r2SCAN run on low-density a-InGaZnO4 model with ρ = 5.24 g·cm⁻³, O atom (bonded to 1 In and 3 Zn at 1.89 to 2.28 Å), quenched sample no. 2, free of defects (remark: such values missed their lab check; a learned potential made the glass) finished: quadrupole coupling C_Q of ¹⁷O = -2.14 MHz, field-gradient asymmetry η = 0.72